First-principles data

Compound	Space group	Method	Result
C8H9BF5NS	P-1	HSE06 hybrid DFT	computed VBM–CBM gap 4.8 eV
C5H11Cl2O3V	P-1	HSE06 hybrid DFT	computed smallest direct gap 3.54 eV; computed band gap with SOC 3.54 eV